DFT results

According to rev-vdW-DF2, the reaction Mo(Cp)* + O* → Mo* + cyclo[CH(O)CHCHCHCH]* on Mo(110) (remark: the saddle has no imaginary mode on a rigid slab; the saddle is only one stage's, and another may be higher; a lower path, on which other bonds change too, may exist; the barrier may be far too high, as the path may not begin at the reactant's lowest pose; DFT didn't follow the whole path) has a Mo-C distance in the transition state (breaking bond) of 3.05 Å, a C-O distance in the transition state (forming bond) of 1.50 Å, a net Bader charge on the adsorbate in the transition state of -1.68 e and a zero-point correction to the forward barrier of 0.05 eV.